Simulation summary

tetragonal P$_2$Se$_6$Zr (P4$_2$/m) | r²SCAN+rVV10 | dE_g/dP: -8.3 meV/GPa | calculated ∂E$_g$/∂(ln V): 0.18 eV | calculated dE_g^dir/d ln V: 0.21 eV | bulk modulus (K): 22.1 GPa